Simulation summary

Q: What does r2SCAN on HSE06 geometries give for a Ru-on-Hf substitution (Ru_Hf) in monoclinic hafnia [P21/c] (net charge 0, spin quantum number 1, approx. C1 local symmetry)?
A: The sum of Hf atomic spin populations is 0.02 electrons, the sum of O atomic spin populations is 0.46 electrons and the sum of Ru atomic spin populations is 1.52 electrons.